{"formula": "fivefold-coordinated site on ScF₃(100)", "case": "reaction Sc* + 3 F* + 2 HCOOH(g) → Sc vacancy + ScF(HCOO)2(g) + 2 HF(g) at a top Sc atom (originally bonded to 5 F), 1.62 nm^2 surface supercell", "xc": "HSE06-D3(BJ)//r2SCAN+rVV10", "remark": "r2SCAN+rVV10 missed its lab check on which materials etch; the vacancy's form may be peculiar to r2SCAN+rVV10", "overall reaction energy per atom removed [eV]": 5.37}
{"formula": "Al₂O₃ in its bulk form", "sg": "R-3c", "case": "etch reaction 1/2 Al2O3(s) + 3 HCl(g) + NH3(g) → AlCl3(NH3)(g) + 1.5 H2O(g)", "xc": "r2SCAN+rVV10", "overall reaction energy per atom removed [eV]": -0.18}
{"formula": "InF₃ in its bulk form", "sg": "R-3c", "case": "etch reaction InF3(s) + 3 CH3OH(g) → In(OCH3)3(g) + 3 HF(g)", "xc": "ωB97M-V//r2SCAN+rVV10", "remark": "only r2SCAN+rVV10 has a lab check's verdict", "overall reaction energy per atom removed [eV]": 4.59}
{"formula": "(010) YF₃", "case": "reaction Y* + 3 F* + TMEDA(g) → Y vacancy + YF3(TMEDA)(g) (TMEDA = tetramethylethylenediamine) at a top Y atom (originally bonded to 8 F), 1.66 nm^2 surface supercell", "xc": "r2SCAN+rVV10", "remark": "not checked against measurements", "overall reaction energy per atom removed [eV]": 4.23}
{"formula": "fluorinated m-HfO₂(1̄11) with 18.3 F/nm²", "case": "reaction Hf* + 4 F* + Hacnac(g) → Hf vacancy + HfF3(acnac)(g) + HF(g) (acnac = 4-iminopent-2-en-2-olate) at a top Hf atom (originally bonded to already come out onto the surface, 6.3 Å from its site, and has 6 F), 1.31 nm² supercell with the surface rebuilt", "xc": "ωB97M-V//r2SCAN+rVV10", "remark": "r2SCAN+rVV10 missed its lab check on which materials etch; the surface has many rebuilt forms, and lower ones may exist; the surface is metastable, as it has a lower form", "overall reaction energy per atom removed [eV]": 2.64}
{"formula": "glassy HfF₄", "case": "reaction Hf* + 4 F* + 2 HNMe2(g) → Hf vacancy + HfF2(NMe2)2(g) + 2 HF(g) at a top Hf atom (originally bonded to 6 F), 1.39 nm^2 surface supercell", "xc": "rev-vdW-DF2//r2SCAN+rVV10", "remark": "r2SCAN+rVV10 missed its lab check on which materials etch; one site of one small amorphous model", "overall reaction energy per atom removed [eV]": 4.39}
{"formula": "(1̄11)-oriented β-ZrF₄ surface", "case": "reaction Zr* + 4 F* + HCOOH(g) → Zr vacancy + ZrF3(HCOO)(g) + HF(g) at a top Zr atom (originally bonded to 6 F), 1.80 nm^2 surface supercell", "xc": "HSE06-D3(BJ)//r2SCAN+rVV10", "remark": "r2SCAN+rVV10 missed its lab check on which materials etch", "overall reaction energy per atom removed [eV]": 2.65}
{"formula": "α-AlF₃(112̄0) surface", "case": "reaction Al* + 3 F* + 2 Sn(acac)2(g) → Al vacancy + AlF(acac)2(g) + 2 SnF(acac)(g) at a top Al atom (originally bonded to 5 F), 1.39 nm^2 surface supercell", "xc": "rev-vdW-DF2//r2SCAN+rVV10", "remark": "r2SCAN+rVV10 missed its lab check on which materials etch", "overall reaction energy per atom removed [eV]": 2.13}
{"formula": "Ga₂O₃ in its bulk form", "sg": "C2/m", "case": "etch reaction 1/2 Ga2O3(s) + 3 HCl(g) + 2 NH3(g) → GaCl3(NH3)2(g) + 1.5 H2O(g)", "xc": "rev-vdW-DF2//r2SCAN+rVV10", "remark": "only r2SCAN+rVV10 has a lab check's verdict", "overall reaction energy per atom removed [eV]": -2.11}
{"formula": "CuCl₂ in its bulk form", "sg": "C2/m", "case": "etch reaction CuCl2(s) + 2 H2(g) → CuH2(g) + 2 HCl(g)", "xc": "RPBE//r2SCAN+rVV10", "remark": "only r2SCAN+rVV10 has a lab check's verdict", "overall reaction energy per atom removed [eV]": 2.78}
{"formula": "glassy GaF₃", "case": "reaction Ga* + 3 F* + 3 Al(CH3)3(g) → Ga vacancy + Ga(CH3)3(g) + 3 AlF(CH3)2(g) at a top Ga atom (originally bonded to 5 F), 1.39 nm^2 surface supercell", "xc": "HSE06-D3(BJ)//r2SCAN+rVV10", "remark": "r2SCAN+rVV10 missed its lab check on which materials etch; one site of one small amorphous model", "overall reaction energy per atom removed [eV]": -0.64}
{"formula": "ZrF₄ in its bulk form", "sg": "C2/c", "case": "etch reaction ZrF4(s) + 3 Hacac(g) → ZrF(acac)3(g) + 3 HF(g)", "xc": "HSE06-D3(BJ)//r2SCAN+rVV10", "remark": "only r2SCAN+rVV10 has a lab check's verdict", "overall reaction energy per atom removed [eV]": 2.15}
{"formula": "(101̄4) NiCl₂", "case": "reaction Ni* + 2 Cl* + pyridine(g) → Ni vacancy + NiCl2(py)(g) (py = pyridine) at a top Ni atom (originally bonded to 5 Cl), 1.44 nm^2 surface supercell", "xc": "ωB97M-V//r2SCAN+rVV10", "remark": "not checked against measurements", "overall reaction energy per atom removed [eV]": 2.01}
{"formula": "fluorinated monoclinic ZrO2(-111), with 18.0 F per nm²", "case": "reaction Zr* + 4 F* + CH3OH(g) → Zr vacancy + ZrF3(OCH3)(g) + HF(g) at a top Zr atom (originally bonded to already come out onto the surface, 6.4 Å from its site, and has 6 F), in a rebuilt form of the surface, 1.33 nm² cell", "xc": "r2SCAN+rVV10", "remark": "this method missed its lab check on which materials etch; the surface has many rebuilt forms, and lower ones may exist; the surface is metastable, as it has a lower form", "overall reaction energy per atom removed [eV]": 2.91}
{"formula": "LaF₃ in its bulk form", "sg": "P-3c1", "case": "etch reaction LaF3(s) + CH3OH(g) → LaF2(OCH3)(g) + HF(g)", "xc": "r2SCAN+rVV10", "overall reaction energy per atom removed [eV]": 5.21}
{"formula": "bulk MgCl2", "sg": "R-3m", "case": "etch reaction MgCl2(s) + 2 N2H4(g) → MgCl2(N2H4)2(g)", "xc": "r2SCAN+rVV10", "overall reaction energy per atom removed [eV]": -0.08}
{"formula": "fluorinated monoclinic HfO2(-111), with 18.3 F per nm²", "case": "reaction Hf* + 4 F* + 2 SiBr4(g) → Hf vacancy + HfF2Br2(g) + 2 SiFBr3(g) at a top Hf atom (originally bonded to already come out onto the surface, 6.3 Å from its site, and has 6 F), in a rebuilt form of the surface, 1.31 nm² cell", "xc": "ωB97M-V//r2SCAN+rVV10", "remark": "r2SCAN+rVV10 missed its lab check on which materials etch; the surface has many rebuilt forms, and lower ones may exist; the surface is metastable, as it has a lower form", "overall reaction energy per atom removed [eV]": 2.24}
{"formula": "(111) BaF₂", "case": "reaction Ba* + 2 F* + Hacac(g) → Ba vacancy + BaF(acac)(g) + HF(g) at a top Ba atom (originally bonded to 7 F), 1.48 nm^2 surface supercell", "xc": "HSE06-D3(BJ)//r2SCAN+rVV10", "remark": "r2SCAN+rVV10 missed its lab check on which materials etch", "overall reaction energy per atom removed [eV]": 5.56}
{"formula": "amorphous AlOF", "case": "reaction Al* + 3 F* + 3 H2(g) → Al vacancy + AlH3(g) + 3 HF(g) at a top Al atom (originally bonded to 4 F and 2 O), in a rebuilt form of the surface, 1.39 nm² cell", "xc": "rev-vdW-DF2//r2SCAN+rVV10", "remark": "r2SCAN+rVV10 missed its lab check on which materials etch; one site of one small amorphous model", "overall reaction energy per atom removed [eV]": 9.78}
{"formula": "SnF₄ in its bulk form", "sg": "I4/mmm", "case": "etch reaction SnF4(s) + 2 Hacac(g) → SnF2(acac)2(g) + 2 HF(g)", "xc": "RPBE//r2SCAN+rVV10", "remark": "only r2SCAN+rVV10 has a lab check's verdict", "overall reaction energy per atom removed [eV]": 0.04}
{"formula": "fluorinated wurtzite ZnO(10-10), with 11.9 F per nm²", "case": "reaction Zn* + 2 F* + NH3(g) → Zn vacancy + ZnF2(NH3)(g) at a top Zn atom (originally bonded to 4 F and 1 O), 1.34 nm² cell", "xc": "HSE06-D3(BJ)//r2SCAN+rVV10", "remark": "not checked against measurements; the surface is metastable, as it has a lower form", "overall reaction energy per atom removed [eV]": 1.66}
{"formula": "fluorine-terminated bixbyite-type In₂O₃(111) with a F surface density of 3.4 nm⁻²", "case": "reaction In* + 3 F* + 3 Al(CH3)3(g) → In vacancy + In(CH3)3(g) + 3 AlF(CH3)2(g) at a top In atom (originally bonded to 3 O and 3 F), 1.78 nm^2 surface supercell", "xc": "ωB97M-V//r2SCAN+rVV10", "remark": "r2SCAN+rVV10 missed its lab check on which materials etch", "overall reaction energy per atom removed [eV]": 2.78}
{"formula": "CoCl2(10-14)", "case": "reaction Co* + 2 Cl* + 2 NMe3(g) → Co vacancy + CoCl2(NMe3)2(g) at a top Co atom (originally bonded to 5 Cl), 1.49 nm² cell", "xc": "rev-vdW-DF2//r2SCAN+rVV10", "remark": "not checked against measurements", "overall reaction energy per atom removed [eV]": -0.28}
{"formula": "bare NiO(100)", "case": "reaction Ni* + 2 HCl(g) + 2 NMe3(g) → Ni vacancy holding 2 H + NiCl2(NMe3)2(g) at a top Ni atom (originally bonded to 5 O), 1.38 nm² cell", "xc": "ωB97M-V//r2SCAN+rVV10", "remark": "not checked against measurements", "overall reaction energy per atom removed [eV]": -1.87}
{"formula": "(111) CaF₂", "case": "reaction Ca* + 2 F* + Al(CH3)3(g) → Ca vacancy + CaF(CH3)(g) + AlF(CH3)2(g) at a top Ca atom (originally bonded to 7 F), 1.52 nm^2 surface supercell", "xc": "rev-vdW-DF2//r2SCAN+rVV10", "remark": "r2SCAN+rVV10 missed its lab check on which materials etch", "overall reaction energy per atom removed [eV]": 6.51}
{"formula": "(101̄0) LaCl₃", "case": "reaction La* + 3 Cl* + 2 Hacac(g) → La vacancy + LaCl(acac)2(g) + 2 HCl(g) at a top La atom (originally bonded to 8 Cl), 1.96 nm^2 surface supercell", "xc": "rev-vdW-DF2//r2SCAN+rVV10", "remark": "r2SCAN+rVV10 missed its lab check on which materials etch", "overall reaction energy per atom removed [eV]": 3.68}
{"formula": "(110) ZnF₂", "case": "reaction Zn* + 2 F* + HNMe2(g) → Zn vacancy + ZnF(NMe2)(g) + HF(g) at a top Zn atom (originally bonded to 5 F), 1.65 nm^2 surface supercell", "xc": "RPBE//r2SCAN+rVV10", "remark": "r2SCAN+rVV10 missed its lab check on which materials etch", "overall reaction energy per atom removed [eV]": 2.44}
{"formula": "ZnCl₂ in its bulk form", "sg": "Pna21", "case": "etch reaction ZnCl2(s) + CH3OH(g) → ZnCl(OCH3)(g) + HCl(g)", "xc": "r2SCAN+rVV10", "overall reaction energy per atom removed [eV]": 2.65}